| Formula | Space group | System | Method | Remark | Result |
|---|---|---|---|---|---|
| Bi2Ga2Te3S3 | Pm, #6 | - | HSE06+D3 | - | calculated smallest direct gap 0.738 eV |
| SnZn4Se5 | I4/mmm | - | DFT (PBEsol) | - | volume 20 Å³/atom |
| Sr6Ca6SnSi5 | P-6 | +1.5% biaxial strain in the (0001) plane | vdW-DF3-opt2 | - | volume 31 Å³/atom |
| C8H14O4 | P1 | at 1.5 GPa | PBEsol+D3 | doubtful | electron effective mass 6.15 m_e |
| MnFe6 | C2/m, #12 | - | MACE-MPA-0 (machine-learned potential) | not the ground state | lowest optical phonon at the zone centre (negative if imaginary) 97.12 cm⁻¹ |
| Co2AgGe4 | R-3m, #166 | - | DFT (PBEsol) | - | elastic constant C33 234.0 GPa; elastic constant C44 43.72 GPa; Poisson's ratio (Hill average) 0.330; longitudinal speed of sound in a polycrystal 4.753 km/s; transverse speed of sound in a polycrystal 2.396 km/s; elastic Debye temperature 322.0 K |
| BaSrYFeO6 | F-43m | - | hybrid DFT (HSE06) | - | magnetic moment 0.3 μB/atom |
| Ni2AgCu5 | Pmm2 | - | hybrid DFT (HSE06) | - | density of states within about 0.2 eV of the Fermi level 0.310 states/eV per atom |
| Mo7Cu | I4/mmm | - | DFT (PBEsol) | - | volume 15 Å³/atom |
| Nb3WSeTe7 | R3m, #160 | - | r2SCAN+rVV10 | - | density of states within about 0.4 eV of the Fermi level 0.581 states/eV per atom |
| Sn3Pb5O8 | I4mm, #107 | - | SevenNet-l3i5 (machine-learned potential) | - | volume 21 Å³/atom |
| GaVSe4 | P-1, #2 | - | PET-OMat-S (machine-learned potential) | - | shear modulus (Hill average) 22.78 GPa; Young's modulus (Hill average) 59.15 GPa; highest zone-centre vibration of the computed cell 308.8 cm⁻¹; energy relative to the Pnc2 order -7.632 meV/atom; Poisson's ratio (Hill average) 0.298; longitudinal speed of sound in a polycrystal 3.749 km/s |
| Cr2PdSe6 | P-31m, #162 | at 2 GPa | MS-B86bl | - | magnetic moment 0.5 μB/atom |
| LiPd2Sb | Fm-3m, #225 | on the lattice of YPd2Sb | hybrid DFT (HSE06) | - | elastic constant C44 8.22 GPa; Poisson's ratio (Hill average) 0.353; longitudinal speed of sound in a polycrystal 2.407 km/s; transverse speed of sound in a polycrystal 1.146 km/s; elastic Debye temperature 143.1 K |
| WTi2S2Se4 | P3m1, #156 | -3% biaxial strain in the (0001) plane | GFN1-xTB (tight binding) | doubtful: it relaxed to a cell whose proportions differ from the given one's by over 8% | energy relative to the unstrained cell 12.84 meV/atom; mean in-plane stress, positive in tension -4.109 GPa |
| FeCu2Ga | P4/mmm | - | PET-OMat-S (machine-learned potential) | - | volume 12 Å³/atom |